DFT results

Q: What does r²SCAN give for AlIn2P2As [Cm] (lattice parameters set to In2GaP2As values)?
A: The hole effective mass m_h* harmonically averaged over directions is 0.221 mₑ.

Task: estimate the PBEsol+SOC result for CuPt-ordered Ga2PAs [R3m] (at 2 GPa).
Answer: electron effective mass 0.11 mₑ